Calculated properties

crystal; case; theory; remark; result
clean (0001) surface of ruthenium; "reaction HfCp2Cl2 → Hf(C5H5)2Cl* + Cl* (HfCp2Cl2 = dichlorobis(cyclopentadienyl)hafnium) at a full inhibitor layer of acetic acid (bound by AcOH → C2H3O2* + ½ H2; 7.6 per nm²), less one molecule per cell,, 1.57 nm² surface unit cell"; optB88-vdW//r2SCAN+rVV10; "not checked against measurements; an unconfirmed saddle"; "transition-state energy (relative to the separated reactants) 1.21 eV; activation barrier (from the adsorbed state) 1.85 eV; shift of the transition-state energy by the inhibitor (inhibited less uninhibited surface, each at its best site) 2.74 eV"
Ge on Se's site in free-standing monolayer InSe; -; dielectric-dependent range-separated hybrid r2SCAN; such values missed their lab check; "transition level above valence band (+1/0) 0.77 eV; transition level below conduction band (+1/0) 2.40 eV; transition level relative to the vacuum level (+1/0) -6.17 eV; transition level above valence band (0/-1) 2.08 eV; transition level below conduction band (0/-1) 1.10 eV; transition level relative to the vacuum level (0/-1) -4.87 eV"
a-InGaZnO (In:Ga:Zn = 2:1:2); "In atom (neighbours O at 2.09, 2.15, 2.24, 2.26, 2.37 and 2.38 Å; nearest metal Ga at 3.11 Å; 5.3 Å from the defect) at an O vacancy (charge +1; the missing O was bonded to 1 In and 2 Ga; nearest metals Ga at 1.7 Å, Ga at 1.9 Å, In at 2.6 Å, Ga at 3.1 Å and Zn at 3.4 Å)"; HSE06 on r2SCAN geometries; "a learned potential made the glass; this form is never the stable one in HSE06"; "net s spin on the atom (in its PAW sphere) 0.002 electrons; net p spin on the atom (in its PAW sphere) 0.001 electrons; net d spin on the atom (in its PAW sphere) 0.000 electrons"
missing O atom with 2 H atoms added, near the boundary of amorphous Al2O3 on amorphous InGaZn4O7; a-Al2O3 side of interface 1, d = 0.2 Å; HSE; "one site in one model; not checked against measurements"; binding energy (positive if bound) relative to 2 free H atoms (charge 0 before and after) 4.75 eV
Hf in place of one Ti atom in the top plane of the Ti(0001) surface; -; r2SCAN+rVV10 on rescaled rev-vdW-DF2 geometries; "the same calculation in rev-vdW-DF2 missed its lab check on pure metals; magnetic, but relaxed without spin"; substitution energy (Hf taken from solid Hf, Ti returned to solid Ti) -0.01 eV
HfOCl → HfO + Cl (gas phase); -; B2GP-PLYP-D3(BJ)//ωB97X-D3(BJ); not checked against measurements; bond dissociation energy at 0 K 4.26 eV
amorphous InGaO_x (In/Ga = 1/1); "O atom (of a hydroxyl; neighbours Ga at 2.04 Å (which has 5 O), In at 2.09 Å (6 O); H at 0.982 Å; 0.98 Å from the defect) at interstitial H (charge +1; as a hydroxyl; nearest metals In at 2.7 Å, Ga at 2.7 Å, In at 2.7 Å, Ga at 2.8 Å and In at 2.9 Å)"; r2SCAN with half a core hole; "such values missed their lab check; a learned potential made the glass; includes a lasting rearrangement of the glass"; "shift of the onset of the O K-edge absorption (relative to the same atom without the defect) 1.06 eV; shift of the centroid of the O K-edge absorption (relative to the same atom without the defect) 1.29 eV"
α-As2Se3; N at the Se position, Wyckoff position 4e, coordinated by 2 As at 2.41 Å on average; HSE; -; "distance from the N atom to its nearest neighbour, As (charge +1) 1.89 Å; displacement of the N atom from the lattice site (charge +1) 1.15 Å; distance from the N atom to its nearest neighbour, As (charge -1) 1.75 Å; displacement of the N atom from the lattice site (charge -1) 0.55 Å"